Simulation summary

Formula, Theory, Remark, "ETS − EIS, with the adsorbed reactant as initial state [eV]"
the reaction CH3CC* → CH2CC* + H* on Ru(10-11), optB88-vdW//rev-vdW-DF2, the same calculation in rev-vdW-DF2 missed its lab check, 0.76
cyclo[C(CC)CCCHCHCH]* → CCHCHCHC(C)CC* on Mo(321), optB88-vdW//rev-vdW-DF2, the same calculation in rev-vdW-DF2 missed its lab check, 0.97